Computed values

AcAgHg2F8 (space group I-4m2) / r²SCAN / formation energy: -2.47 eV/atom
orthorhombic RuTa₃B₇ (space group Cmcm) / r²SCAN / formation energy: -0.56 eV/atom
CsTlUTe3 (space group P21/m) / r2SCAN+rVV10 / formation energy: -0.94 eV/atom
trigonal Sn₂Au₃ (space group P3̄m1) / r²SCAN / formation energy: -0.05 eV/atom
monoclinic PuZn₂Cs₂Te₄ (space group C2/m) / r2SCAN+rVV10 / formation energy: -1.02 eV/atom
triclinic VKI₄ (space group P1̄) / r2SCAN+U+rVV10 / formation energy: -0.90 eV/atom
orthorhombic RbO₄ (space group Cmce) / r²SCAN / formation energy: -0.57 eV/atom
Ca2Rh3IrSi4 (space group P-4m2) / r²SCAN / formation energy: -0.96 eV/atom
trigonal RhNaK₂H₆ (space group P3̄m1) / r²SCAN / formation energy: -0.41 eV/atom
monoclinic Al₂₃Ni₆Yb₄ (space group C2/m) / r²SCAN / formation energy: -0.50 eV/atom
tetragonal RuV₂Zr₂ (space group I4/mmm) / r²SCAN / formation energy: -0.26 eV/atom
cubic Rh₄MgSe₈ (space group F4̄3m) / r²SCAN / formation energy: -0.57 eV/atom
monoclinic GaIn₂BiS₆ (space group C2/c) / r2SCAN+rVV10 / formation energy: -0.62 eV/atom
orthorhombic IrSc₃Ge₃ (space group Pnma) / r²SCAN / formation energy: -0.93 eV/atom
tetragonal Pd₂EuAs₂ (space group I4/mmm) / r²SCAN / formation energy: -0.88 eV/atom
monoclinic TiCrSe₄ (space group P2/m) / r2SCAN+rVV10 / formation energy: -0.96 eV/atom